Computed values

Formula & Symmetry & Case & Theory & Remark & Result & expt. \\
\hline
AlSb & F-43m, #216 & (111) plane strained biaxially by -1.2% & DFT-PBEsol & - & computed lowest direct band-gap energy E_dir 1.505 eV & unstrained AlSb (F-43m): smallest direct gap 2.15 eV \\
Li2InHg & Fm-3m & at 2 GPa & WC & - & computed band-gap energy 0.00 eV & - \\
NbNi & R-3m & - & DFT-PBEsol & - & ΔEf 0.13 eV/atom & NbNi (phase not stated): formation enthalpy -45.2 kJ/mol \\
ordered Hg0.5Zn0.5Ga2S4 & C2, #5 & - & DFT-PBE & - & shortest center-to-vertex distance in the S coordination polyhedron 2.313 angstrom; d_max from S to its first coordination shell 2.562 angstrom & - \\
MgZn6O7 & C2/m, #12 & - & DFT-r2SCAN & - & computed band-gap energy 1.89 eV & - \\
AgCu3O2 & R-3m & - & SevenNet-l3i5 (machine-learned potential) & doubtful: it relaxed to a cell whose proportions differ from the given one's by over 8%; without LO-TO splitting & highest Γ-point phonon frequency 599 1/cm & - \\
PdSeS & Pca2_1, #29 & (001) plane strained biaxially by +2% & rev-vdW-DF2 & - & d_max from Se to its first coordination shell 2.506 angstrom; strain perpendicular to the (001) plane -5.145 % & - \\
ordered InP0.5Sb0.5 & P3m1, #156 & - & MS2 & doubtful: it includes the strain energy of another functional's geometry & ΔEf -0.09 eV/atom & - \\
HfSiO4 & P-421m & - & DFT-PBE & - & harmonic mean of the directional hole effective masses 2.224 m_e & - \\
CsCa2Nb3O10 & P4/mmm & - & DFT-r2SCAN & - & ΔEf -3.02 eV/atom & - \\
MgZn3O4 & P3m1 & +4.5% uniaxial strain along [0001] & DFT-PBEsol & without LO-TO splitting & highest Γ-point phonon frequency 580 1/cm & - \\
MoS2 & - & two-dimensional crystal, uniaxial Δa/a0 = +1.5%, with a the shortest lattice vector & PET-OMat-S (machine-learned potential) & without LO-TO splitting & highest Γ-point phonon frequency 458 1/cm & - \\